{"formula": "PdCrSbO6", "sg": "#102", "xc": "r2SCAN", "magnetization M [μB/atom]": 0.0}
{"formula": "Ag16Zn8Sn7MoTe8S24 (001)", "sg": "#8", "xc": "r2SCAN+rVV10", "γ_surf [J m⁻²]": 0.5}
{"formula": "Ca2AgGe2", "sg": "#12", "xc": "r2SCAN", "incompressibility [GPa]": 57}
{"formula": "NaAu31S16", "sg": "#166", "xc": "B3LYP", "magnetization M [μB/atom]": 0.0}
{"formula": "LiNiMnO4", "sg": "#74", "xc": "r2SCAN", "enthalpy of formation [eV/atom]": -1.8}
{"formula": "inverse spinel NiFe2O4", "sg": "#91", "case": "neutral O monovacancy (V(O))", "xc": "r2SCAN+U", "vacancy-induced change in total magnetic moment [Bohr magnetons]": 0.00}
{"formula": "CaSn3Te4 (01-111)", "sg": "#166", "xc": "r2SCAN", "non-dissociative H2 adsorption energy with the r2SCAN functional [eV]": -0.11}
{"formula": "Rb4HgSe3", "sg": "Cc", "xc": "HSE06", "computed minimum direct energy gap [eV]": 2.49, "computed Eg^SOC [eV]": 2.42}
{"formula": "TiNb2C2", "sg": "#15", "xc": "r2SCAN", "incompressibility [GPa]": 211}
{"formula": "DyTcFe", "sg": "#74", "xc": "r2SCAN", "remark": "4f moments left out", "magnetization M [μB/atom]": 0.0}
{"formula": "rhombohedral Fe-I boracite (Fe3B7O13I)", "xc": "r2SCAN", "shear modulus of elasticity [GPa]": 88, "elastic modulus [GPa]": 220}
{"formula": "NaCa7V8O16", "sg": "#12", "xc": "HSE06", "enthalpy of formation [eV/atom]": -2.7}